DFT results

A (001) surface slab of magnesium ruthenium oxide MgRuO4 (around 10 Å in thickness, indices relative to the ordered structure's axes, outermost O exchanged for S) was studied in DFT-HSE06 (remark: doubtful), where its electron affinity χ equals 5.59 eV.
Within DFT-PBEsol, the (1 0 0) face of cesium gold manganese bromide Cs2AuMnBr6 (space group I4/mmm) (slab thickness = 3.9 Å) is found to have an electron affinity χ of 4.86 eV.
Within DFT (LDA), the (11-20) face of ordered AlP0.25As0.25Sb0.5 (space group P3m1) (slab thickness = 6.2 Å) is found to have an electron affinity χ of 4.70 eV.
Within HSE12s, the (0 0 1) face of L-Mg2NF (slab thickness = 7.5 Å) is found to have an electron affinity χ of 1.71 eV.